Calculated properties

With r2SCAN+rVV10, we obtain for PtTi2Zr in Ama2, no. 40 a calculated electronic band gap of 0.00 eV.

With AM05, we obtain for Heusler Co2MnGa in Fm-3m an average volume per atom of 11.1 Å³/atom.

With DFT-HSE06, we obtain for Br3ClI2Rb2W in Fmm2, no. 42 (ε = +1% along [100], all other strain components zero) (remark: doubtful) a calculated min. direct gap of 0.303 eV.

Calculations on Al5Fe4Ir in P4/mmm, no. 123 (-1.6% isotropic strain within the (001) plane) with PBEsol+SOC yield a density of states N(E) averaged over approximately EF ± 0.2 eV of 0.875 states/eV per atom, a maximum site-projected spin moment of 0.755 Bohr magnetons and a max. abs. orbital moment on a single atom of 0.045 Bohr magnetons.

Calculations on VTa2Si2 in P4/mbm with MACE-MPA-0 (machine-learned potential) yield a heat of formation of -0.55 eV/atom.

With PBEsol+D3, we obtain for C6H28N6S6Ge2 in P-1, no. 2 a calculated electronic band gap of 2.56 eV.

Calculations on Mg2NSc in R-3m, no. 166 with DFT (LDA) yield a bulk modulus B0 of 68 GPa.

Calculations on Ba2ZrS2Te2 in I4/mmm (+3% uniaxial strain along [001]) with SevenNet-0 (machine-learned potential) yield an energy relative to the unstrained structure of 3.227 meV/atom and a uniaxial normal stress (compression negative) of 0.990 GPa.